First-principles data

Bi₄BaO₆Br₂ (I4/mmm), neutral oxygen interstitial, 26 atoms/cell by LDA -> average DOS within approximately ±0.4 eV of the Fermi level 0.183 states/eV per atom
BiIn₃Ag₂ (Fmm2), neutral bismuth antisite on the indium site (next to 4 Ag, 3 Bi and 8 In), 36 atoms/cell by r2SCAN+rVV10 -> average DOS within approximately ±0.4 eV of the Fermi level 0.389 states/eV per atom
Co3PtCu8Al2 (Pm) by HSE06 (remark: doubtful: the cell isn't fully relaxed) -> average DOS within approximately ±0.4 eV of the Fermi level 0.274 states/eV per atom, spin polarization near EF -15.50 %, max. atomic spin moment ms 2.260 Bohr magnetons, enthalpy of mixing ΔH_mix from the R3m end members Pt₂Cu₄Al and Co₂Cu₄Al -30.71 meV/atom
VPt2Pd (P4/mmm), neutral N interstitial, 32-atom cell by LDA -> average DOS within approximately ±0.4 eV of the Fermi level 1.040 states/eV per atom, spin polarization near EF 53.25 %, net spin magnetisation per cell 9.465 Bohr magnetons, max. atomic spin moment ms 1.302 Bohr magnetons
Ta₃Si₂ (P4/mbm), nickel substitutional on silicon, substitution level 1/12 by PBEsol -> average DOS within approximately ±0.4 eV of the Fermi level 0.439 states/eV per atom
MoNb₂TaS₈ (P6̄m2) by rev-vdW-DF2 -> average DOS within approximately ±0.4 eV of the Fermi level 0.532 states/eV per atom, max. atomic spin moment ms 0.000 Bohr magnetons
InCu₂IrSc₄ (C2/m) by PBEsol -> average DOS within approximately ±0.4 eV of the Fermi level 0.651 states/eV per atom
InLa₅Te₄ (I4/m), sulfur substitutional on tellurium, substitution level 1/16 by r2SCAN -> average DOS within approximately ±0.4 eV of the Fermi level 0.486 states/eV per atom
AlNb₄C₂As (P6̄m2), neutral aluminum antisite on the arsenic site, 32 atoms/cell by PBEsol -> average DOS within approximately ±0.4 eV of the Fermi level 0.362 states/eV per atom
D019 MoCo3 (P63/mmc), Bi substituting for Co, 1 in 18 by r2SCAN (remark: doubtful) -> average DOS within approximately ±0.4 eV of the Fermi level 0.812 states/eV per atom, spin polarization near EF 8.74 %, net spin magnetisation per cell 10.27 Bohr magnetons, max. atomic spin moment ms 1.185 Bohr magnetons
Sn₆NiPd₃ (P2₁/c), neutral tin interstitial, 40 atoms/cell by optPBE-vdW -> average DOS within approximately ±0.4 eV of the Fermi level 0.409 states/eV per atom
MoNb (Pm3̄m), hafnium substitutional on niobium, 6.25% Hf doping by vdW-DF-C09 -> average DOS within approximately ±0.4 eV of the Fermi level 0.745 states/eV per atom
Al₃Cu₆Eu₂Ba (C2/m) by r2SCAN -> average DOS within approximately ±0.4 eV of the Fermi level 1.194 states/eV per atom, spin polarization near EF 60.95 %, highest Γ-point phonon frequency of the simulation cell 328.7 cm-1, max. atomic spin moment ms 6.871 Bohr magnetons, enthalpy of mixing ΔH_mix from the R3̄m end members BaCu₂Al and EuCu₂Al 17.15 meV/atom
SnSc₃N₂ (P6₃/mmc) by r2SCAN -> average DOS within approximately ±0.4 eV of the Fermi level 0.247 states/eV per atom
Ir₈Nb₂PbMg₅ (Fmm2), near pair by r2SCAN (remark: doubtful: the average over energy may be far from the value at the Fermi level itself, and can even change the other way) -> average DOS within approximately ±0.4 eV of the Fermi level 0.346 states/eV per atom
Pd₃Pt₁₂Cr (P4/mmm) by PBEsol -> average DOS within approximately ±0.4 eV of the Fermi level 1.384 states/eV per atom, spin polarization near EF 13.44 %, isotropic shear modulus μ (Hill approximation) 82.10 GPa, aggregate Young's modulus Y (VRH) 223.4 GPa, elastic constant C11 343.9 GPa, elastic constant C12 232.5 GPa